## Sn2V3Ta3 (R32, rhombohedral)
r2SCAN results
number of 5d electrons per tantalum atom in filled states: 4.2
barycentre of the filled part of the Ta 5d band referenced to the Fermi energy: -1.93 eV
number of 3d electrons per vanadium atom in filled states: 3.9
barycentre of the filled part of the V 3d band referenced to the Fermi energy: -1.41 eV
number of 5s electrons per tin atom in filled states: 1.3
barycentre of the filled part of the Sn 5s band referenced to the Fermi energy: -8.55 eV